PET-OMat-S (machine-learned potential) run on In₄Ag₄Se₅S₃ (P1, No. 1), (001) biaxial strain, ε = -1% finished: ΔE vs. the undeformed cell = 1.130 meV per atom, mean in-plane stress σ∥ (positive = tensile) = -0.641 GPa
rVV10 run on TaCr4Al3 (P4/mmm) finished: DOS within ~0.2 eV of EF = 0.691 states/eV per atom, spin polarization near EF = -7.92 %, largest local spin magnetic moment μ_spin = 2.478 μB, E_MCA (positive: easy axis, negative: easy plane) = 0.387 meV per atom, magneto-crystalline anisotropy energy (MAE) per volume (positive values favour an easy axis) = 4.322 MJ/m³, orbital moment m_orb of the most strongly magnetic element = -0.023 μB
r²SCAN run on Sc₂GaN₃ (Cmcm, No. 63), Cmcm atomic arrangement with 22% mixed pairs finished: average volume per atom = 12.6 Å³ per atom
SevenNet-l3i5 (machine-learned potential) run on In₂RuZr₆ (P6̄2m, No. 189) finished: enthalpy of formation = -0.30 eV/atom